Computed values

1. the gas-phase reaction CH3NCHC(CH2)OH → CH2CCHNCH2 + H2O: transition-state theory on ωB97M-V//PBE0-D3(BJ) with Lindemann falloff (remark: this method missed its lab check on main-group rates) log10 of the rate constant in s⁻¹ (300 °C, in 100 Pa of N2) -18.4
2. baddeleyite-type hafnium oxide, W at the Hf position, M_tot = 1 μ_B at q = +1, M_tot = 2 μ_B at q = 0: HSE (remark: such energies were too low in their lab check) vertical emission energy if radiative (electron capture at charge +1) 1.24 eV, vertical photoionization energy (electron release from charge 0) 3.21 eV
3. isolated neutral Rb–Rh atom pair, head-on approach along the lowest potential curve found, at the stated c.m. energy: scalar-relativistic MP2 (remark: not checked against measurements) distance of closest approach (at 30 eV) 1.375 Å, distance of closest approach (at 100 eV) 1.128 Å, distance of closest approach (at 300 eV) 0.904 Å, distance of closest approach (at 1000 eV) 0.659 Å, distance of closest approach (at 3000 eV) 0.4688 Å
4. Ir (Fm-3m), free-standing 0.77 nm thick (100) film, 4 atomic layers, with 6.7 N atoms/nm² adsorbed in an ordered layer on the top face: r²SCAN (remark: not checked against measurements) adsorption energy per N atom (against ½ N2, negative if bound, without zero-point energy) -0.15 eV
5. densified amorphous SiO2 network, one Ar atom, at rest in the lowest-energy site of one cell, centered 2.77 Å from the nearest atom of the pristine glass, shortest contact Ar–O 2.89 Å: r²SCAN+rVV10 (remark: the glass is a bond-switching model) Bader charge of Ar 0.00 e, largest displacement of an atom of the glass 0.14 Å, strain energy of the glass 0.05 eV
6. Ba-doped polar orthorhombic Hf0.5Zr0.5O2 (Pca2₁) with Ba on 6.25% of cation sites and charge-compensating vacancies on 3.12% of O sites, (111) layer strained biaxially by -2%, random alloy modelled by a single Hf15Zr15Ba2O62 SQS, no domain walls, long axis as 1 and polarization direction as 3, fluorite taken as the nonpolar reference: r²SCAN+rVV10 (remark: not checked against measurements) elastic constant C11 386 GPa, elastic constant C22 320 GPa, elastic constant C33 320 GPa, elastic constant C23 97 GPa, elastic constant C13 114 GPa, elastic constant C12 145 GPa
7. Al2SiO5 on GaN(0001), Ga atom (bonded to 4 N at 1.94 to 1.95 Å; 6.1 Å into the GaN from the interface at the Ga face (0001) of GaN) in a stack: r²SCAN ΔSCF on HSE06 geometries (remark: atoms' shifts narrowly missed their lab check; one small model of the interface) core-level Ga 2p binding-energy shift (relative to the mean line inside the GaN) 0.00 eV
8. electron-induced loss of a singly charged bromine cation from gas-phase IrClBr3 leaving neutral IrClBr2 and 2 free electrons: CCSD(T)//ωB97X-D3(BJ) (remark: not checked against measurements; a ground state's spin is unsure) thermochemical threshold energy at 0 K 13.39 eV
9. a-InGaZnO4 obtained at a quenching rate of 3 K ps⁻¹, In atom (bonded to 6 O; 3.59 Å from the defect) at an O vacancy (charge +2; the missing O was bonded to 1 In, 1 Ga and 1 Zn; nearest metals Zn at 2.2 Å, Ga at 2.5 Å, In at 2.7 Å, Ga at 3.2 Å and In at 3.4 Å): HSE06 on r²SCAN geometries (remark: such values missed their lab check, which had only other elements; a learned potential made the glass) quadrupole coupling C_Q of ¹¹⁵In 174 MHz
10. gas-phase dissociative ionization e⁻ + CrO2H(OiPr) → CrO2(OiPr)⁺ (rearranged) + H + 2 e⁻: ωB97M-V//ωB97X-D3(BJ) (remark: not checked against measurements) thermochemical threshold energy at 0 K 10.41 eV
11. amorphous In-Ga-Zn-O (In:Ga:Zn = 3:1:2), Zn atom (bonded to 5 O; to 3 O without the defect; 3.79 Å from the defect) at interstitial H (charge +1; as a hydroxyl; nearest metals Zn at 2.4 Å, In at 2.7 Å, In at 2.7 Å, In at 2.7 Å and Ga at 3.4 Å): r²SCAN (remark: not checked against measurements; a learned potential made the glass; without the cell's charged background, about 0.2 eV higher per unit of positive charge; with the core hole its sign may differ) initial-state Zn 1s binding-energy shift (relative to its element's mean in the defect-free film) 0.59 eV, initial-state Zn 1s binding-energy shift (relative to the same atom without the defect) -0.14 eV
12. In in place of one W atom in the top plane of the W(100) surface: BEEF-vdW on rescaled rev-vdW-DF2 geometries (remark: the same calculation in rev-vdW-DF2 missed its lab check on pure metals) substitution energy (In taken from gaseous InH3 minus 3/2 H2, W returned to solid W) -3.41 eV, segregation energy (from the like site 4.6 Å deep, negative if this site is favored) -3.78 eV
13. 1T-SnS2-monolayer-supported Ru5 cluster, minimum-energy configuration found, non-reacted with the surface: r²SCAN+rVV10 (remark: this method missed its lab check; a much lower form may have been missed; rests on an intact structure that is metastable against reacting with the surface) binding energy per atom against isolated adatoms (positive if bound) -0.12 eV, energy to detach one atom as an isolated adatom -1.81 eV, energy per atom relative to the bulk metal 1.99 eV, binding energy per atom against free atoms (positive if bound) 4.68 eV, energy to split into adsorbed clusters of 3 and 2 atoms 3.21 eV
14. Mg at the Σ5 (210)[001] symmetric tilt grain boundary in fcc Cu, most stable site, one solute atom per 0.86 nm²: r²SCAN shortest Mg-Cu distance from the solute 2.67 Å, Bader charge of the Mg solute 1.58 e, Voronoi volume of the Mg solute 14.4 Å³
15. anatase titanium dioxide (No. 141), Cu at the Ti position: r²SCAN with HSE06 band edges (remark: not converged with the cell's size; less sure for a partly filled d or f shell; the host's gap is unsure; this method missed its lab check) transition level above valence band (-2/-3) 3.30 eV, transition level below conduction band (-2/-3) 0.33 eV
16. β-Si3N4(0001) covered with NH2 (6.0 nm⁻²) and NH (6.0 nm⁻²), band of the N-H stretch of weakly hydrogen-bonded NH bonded to two Si (one mode per cell) at the reacting site after the step N-MoF5* + NH3 → N-MoF4(NH2)* + HF (earlier: MoF6 binds at N-H and loses F as HF; one surface proton had also moved), lateral cell size 1.5 nm²: rev-vdW-DF2 (remark: such values missed their lab check in r2SCAN+rVV10; the product may have lower forms) harmonic wavenumber 3358 cm-1
17. initially clean Ge(100)-p(2×2) with buckled dimers after adsorption of 3.1 H atoms per nm², removal of one surface atom as GeH2(g), lateral cell area of 1.28 nm²: rev-vdW-DF2//r²SCAN+rVV10 (remark: not checked against measurements; an upper bound) removal energy (at the easiest site found, with any ligands taken from the surface) 4.07 eV
18. atomic O adsorbed on Rh(111) precovered with 11.9 O per nm², 1.01 nm² cell: optB88-vdW//rev-vdW-DF2 (remark: the same calculation in rev-vdW-DF2 missed its lab check on clean surfaces) formation energy (against H2O(g) and H2(g)) 1.49 eV, change in adsorption energy from the clean surface (positive if weaker) 1.33 eV
19. amorphous In-Ga-Zn-O (In:Ga:Zn = 1:3:6), Zn atom (neighbours O at 1.85, 1.90 and 1.93 Å; nearest metal Ga at 3.18 Å; 2.32 Å from the defect) at an O vacancy (charge +2; the missing O was bonded to 1 In and 2 Zn; nearest metals In at 2.1 Å, Zn at 2.3 Å, Zn at 3.0 Å, Ga at 3.3 Å and Zn at 3.4 Å): r²SCAN (remark: not checked against measurements; a learned potential made the glass; without the cell's charged background, about 0.2 eV higher per unit of positive charge; with the core hole its sign may differ) initial-state Zn 1s binding-energy shift (relative to its element's mean in the defect-free film) 0.71 eV, initial-state Zn 1s binding-energy shift (relative to the same atom without the defect) 1.14 eV
20. gas-phase reaction [Pb(OtBu)2]2 → 2 Pb(OtBu)2: a collision-limit estimate on ωB97M(2)//PBE0-D3(BJ) (remark: not checked against measurements) log10 of an upper bound on the high-pressure rate constant in s⁻¹ (200 °C) 0.8, log10 of an upper bound on the high-pressure rate constant in s⁻¹ (300 °C) 4.2, log10 of an upper bound on the high-pressure rate constant in s⁻¹ (400 °C) 6.7
21. amorphous In-Ga-Zn-O (In:Ga:Zn = 1:3:2), In atom (with a share of the trapped electrons; neighbours O at 2.11, 2.19 and 2.33 Å; nearest metal Ga at 2.99 Å; 2.05 Å from the defect) at an O vacancy holding one H (charge -1; as H on metal; the missing O was bonded to 2 In and 1 Ga; nearest metals Ga at 1.8 Å, In at 1.8 Å, In at 2.0 Å, Ga at 3.2 Å and Ga at 3.2 Å): LAK on r²SCAN geometries (remark: such values missed their lab check, which had only other elements; a learned potential made the glass; it may ionize in a larger cell; metals trap two of the electrons, and in HSE06 such forms are almost never as stable as charge +1) quadrupole coupling C_Q of ¹¹⁵In -355 MHz, field-gradient asymmetry η 0.45
22. hydroxylated m-ZrO2(-111) slab carrying 4.5 bridging OH per nm², reaction O-H* + Ru(EtCp)(NC4H4) → O-Ru(EtCp)* + pyrrole (Ru(EtCp)(NC4H4) = (ethylcyclopentadienyl)(pyrrolyl)ruthenium), supercell area 1.33 nm², p_gas = 10 Pa: transition-state theory on rev-vdW-DF2//r²SCAN+rVV10 (remark: this method missed its lab check on sticking probabilities; a higher saddle may lie on the way; a lower path may exist) log10 of the net rate per site in s⁻¹, ignoring competing reactions (150 °C) -3.7, log10 of the net rate per site in s⁻¹, ignoring competing reactions (250 °C) -2.2, log10 of the net rate per site in s⁻¹, ignoring competing reactions (350 °C) -2.0, log10 of the net rate per site in s⁻¹, ignoring competing reactions (450 °C) -1.7
23. Mg/Si co-substituted wurtzite Al0.67Sc0.33N with cation-site fractions of 4.17% Mg and 4.17% Si, fully relaxed, single Al28Sc16Si2Mg2N48 SQS: DFT-LDA (remark: the same calculation in r2SCAN+rVV10 missed its lab check) optical permittivity perpendicular to c 5.36, optical permittivity along c 5.66
24. CH2OH(ads) → CH2(ads) + OH(ads) on mixed-terminated (Co/Si) CoSi(100): r²SCAN+rVV10//rev-vdW-DF2 (remark: not checked against measurements; the energy of spin polarization is rev-vdW-DF2's; the slab's lower magnetic state isn't used) reaction energy (each species adsorbed separately) -1.00 eV